r²SCAN gives S segregated at the Σ5 (210)[001] symmetric tilt grain boundary in fcc Ir (substituting for Ir 0.6 Å from the boundary plane, one solute atom per 0.83 nm²) (remark: this method missed its lab check; the solute relaxes over 1 Å off that site) a segregation energy from substitutional solution in bulk iridium (negative when the solute is bound) of -1.52 eV.